With r²SCAN+rVV10, we obtain for SrHf₄Se₈ (R3̄m, #166) a states at the Fermi level per eV per atom of its element (Sr 4d) of 0.15, a states at the Fermi level per eV per atom of its element (Hf 5d) of 0.76 and a states at the Fermi level per eV per atom of its element (Se 4p) of 0.085. Calculations on MnPuO₄(OH)₂ (Cm, #8) with r²SCAN+U yield a nearest neighbours (O–H) of 1.01 Å, a nearest neighbours (Pu–O) of 1.79 Å and a nearest neighbours (Mn–O) of 1.87 Å. With DFT (r2SCAN), we obtain for ScCoCuAl (F4̄3m, #216) an interband ε2 (0.5 eV) of 35, an interband ε2 (0.75 eV) of 64, an interband ε2 (1 eV) of 32, an interband ε2 (1.25 eV) of 23, an interband ε2 (1.5 eV) of 17 and an interband ε2 (2 eV) of 15. With hybrid DFT (HSE06), we obtain for BaCuCrS₃ (Cmcm, #63) a calculated least direct gap of 1.14 eV. With r²SCAN shifted to the HSE06 gap, we obtain for BaPdIO6 (C2) a refractive index at 589 nm (along c) of 1.95, a refractive index at 589 nm (at 21° from b) of 2.27 and a refractive index at 589 nm (at 21° from a) of 2.33. Calculations on ordered Ba₀.₅Sr₀.₅Si₂ (C222₁, #20) with DFT (r2SCAN) yield a resistivity times mean free path along worst axis of 805 ×10⁻¹⁶ Ω m². With r²SCAN+rVV10, we obtain for Sr₂Ca₃Bi₄ (P2₁/c, #14) an electrons per atom (filled shells, Bi 6s) of 1.8, a band centre from the valence band top (filled shells, Bi 6s) of -10.38 eV, an electrons per atom (filled shells, Bi 6p) of 4.7 and a band centre from the valence band top (filled shells, Bi 6p) of -1.83 eV. With r²SCAN shifted to the HSE06 gap with spin–orbit coupling, we obtain for Cs₄CaU₃O₁₂ (Im3̄m, #229) a refractive index at long wavelengths of 2.04, an electronic permittivity of 4.16, a refractive index at 589 nm of 2.11, a Abbe number of 20, an onset of direct absorption at 1 per μm of 3.36 eV and a calculated onset above band gap of 0.26 eV. With r²SCAN+rVV10, we obtain for BaSbI (Cmcm, #63) an electrons per atom (filled shells, Ba 5p) of 6.0, a band centre from the Fermi level (filled shells, Ba 5p) of -13.75 eV, an electrons per atom (filled shells, Sb 5s) of 1.8, a band centre from the Fermi level (filled shells, Sb 5s) of -8.70 eV, an electrons per atom (filled shells, Sb 5p) of 3.8 and a band centre from the Fermi level (filled shells, Sb 5p) of -1.99 eV. With r²SCAN+rVV10 shifted to the HSE06 gap, we obtain for Tl2SeBr2Cl4 (I4/mmm) an onset of direct absorption at 1 per μm of 2.93 eV, a calculated onset above band gap of 0.35 eV, an onset of direct absorption at 10 per μm of 3.04 eV, a direct absorption at 589 nm of 0.00 per μm and an efficiency of an ideal solar cell 0.5 μm thick by direct absorption of 4.6 %. Calculations on SrMg2Ga2 (I4/mmm) with DFT (r2SCAN) yield a resistivity times mean free path along worst axis of 18.1 ×10⁻¹⁶ Ω m². Calculations on LiMgGa2Br5 (Cmc21) with r²SCAN+rVV10 yield a nearest neighbours (Li–Br) of 2.45 Å, a nearest neighbours (Mg–Br) of 2.68 Å and a nearest neighbours (Ga–Br) of 2.87 Å. With DFT (r2SCAN), we obtain for Fe₃Ni₄Zn (Pmmm, #47) a reflectance (450 nm) of 59 %, a reflectance (550 nm) of 60 %, a reflectance (633 nm) of 61 % and a reflectance (650 nm) of 61 %. Calculations on YAgTeS (P2₁, #4) with r²SCAN+rVV10 yield a gap slope with pressure of -32.8 meV/GPa, a calculated gap slope with log volume of 1.96 eV, a calculated least direct gap slope with log volume of 1.85 eV and a hydrostatic bulk modulus of 59.8 GPa. With r²SCAN+U, we obtain for Tl2ZnCoF6 (Fm-3m) an electrons per atom (filled shells, Tl 6s) of 1.9, a band centre from the valence band top (filled shells, Tl 6s) of -2.06 eV, an electrons per atom (filled shells, Tl 6p) of 0.5, a band centre from the valence band top (filled shells, Tl 6p) of -3.73 eV, an electrons per atom (filled shells, Zn 3d) of 10 and a band centre from the valence band top (filled shells, Zn 3d) of -4.18 eV. Calculations on LiY₄ZnAl₂ (R3̄m, #166) with DFT (r2SCAN) yield a reflectance (450 nm) of 52 %, a reflectance (550 nm) of 51 %, a reflectance (633 nm) of 53 % and a reflectance (650 nm) of 53 %. With r²SCAN+rVV10, we obtain for HgSb₂Se₂Cl₂ (C2/m, #12) an energy above hull of 50 meV/atom, a cohesive energy of 2.57 eV/atom, a density of 5.73 g/cm³ and a formation energy with spin-orbit coupling of -0.504 eV/atom. Calculations on CsY(SeO₄)₂ (P3̄, #147) with DFT (r2SCAN) yield a field gradient Vzz (Cs) of 6.08 ×10²¹ V/m², a field gradient's asymmetry (Cs) of 0.00, a quadrupole coupling size (Cs) of 0.505 MHz, a highest NQR line (Cs) of 0.108 MHz, a field gradient Vzz (Y) of -2.39 ×10²¹ V/m² and a field gradient's asymmetry (Y) of 0.00. Calculations on YOF (Pnma) with DFT (r2SCAN) yield an energy above hull of 19 meV/atom, a cohesive energy of 6.80 eV/atom and a density of 5.00 g/cm³. Measurements on YOF (rhombohedral, R-3m) find a density of 5.23 g/cm³ (powder, X-ray density, X-ray diffraction). With DFT (r2SCAN), we obtain for NbPt₁₂Ga₃ (P4/mmm, #123) a colour CIELAB (L*) of 83, a colour CIELAB (a*) of -2, a colour CIELAB (b*) of 0.00 and a colour CIELAB (C*) of 2. With DFT (r2SCAN), we obtain for ScMgZn₆ (Amm2, #38) an absorption of a small sphere in water (400 to 700 nm) of 13 μm²/μm³ and an absorption of a small sphere in water (700 to 1350 nm) of 3.6 μm²/μm³. With r²SCAN+rVV10, we obtain for (NH4)2PuCl6 (Fm-3m) a quadrupole coupling size (H) of 0.213 MHz, a highest NQR line (H) of 0.160 MHz, a field gradient Vzz (Cl) of 3.49 ×10²¹ V/m², a field gradient's asymmetry (Cl) of 0.23, a quadrupole coupling size (Cl) of 6.89 MHz and a highest NQR line (Cl) of 3.48 MHz. Calculations on Ba₂NdMoO₆ (P1̄, #2) with r²SCAN+U yield an elastic constant (C45) of 9.6 GPa, an elastic constant (C46) of 2.3 GPa and an elastic constant (C56) of -2.1 GPa. With DFT (r2SCAN), we obtain for Sr₂Au₄Zn₃Ge (P4̄m2, #115) an elastic constant (C11) of 118 GPa, an elastic constant (C12) of 42.1 GPa, an elastic constant (C13) of 69.3 GPa, an elastic constant (C33) of 96.8 GPa, an elastic constant (C44) of 21.1 GPa and an elastic constant (C66) of 9.3 GPa.